TPSS predicts that Si6GeCSn4 in C2 (+1.2% biaxial strain in the (001) plane) has a computed band gap of 0.00 eV.

r2SCAN+D3(BJ) gives Y₃Hg₂Ga in P4/mmm (on the lattice of Y3Au2Ga) a computed band gap of 0.00 eV.

hybrid DFT (HSE06) gives AuGaS₂ in R3̄m (on the lattice of AuAlS2) a computed band gap of 1.48 eV.

hybrid DFT (HSE06) predicts that Sn₂ZrS₃Te₃ in P3m1 has a computed band gap of 0.00 eV.